DFT results

Ga7AlAs8 (F-43m), Mo on Ga's site, an ordered alloy, on the 4a site with 4 As neighbours at a mean 2.46 Å, with the pure elements as reservoirs / r²SCAN with HSE06 band edges (remark: not checked against measurements) / formation energy with Fermi level in mid gap: 2.58 eV / most stable charge with Fermi level in mid gap: 1 e